When a Zn atom (bonded to 4 O; 3.35 Å from the defect) at an O vacancy holding one H (charge +1; as H on metal; the missing O was bonded to 1 In and 2 Ga; nearest metals Ga at 1.9 Å, Ga at 2.1 Å, In at 2.3 Å, Zn at 2.8 Å and Zn at 3.1 Å) in InGaZnO₄ with an amorphous structure is calculated with HSE06 on r2SCAN geometries (remark: such values missed their lab check; a learned potential made the glass; includes a lasting rearrangement of the glass), the quadrupole coupling C_Q of ⁶⁷Zn is 21.6 MHz.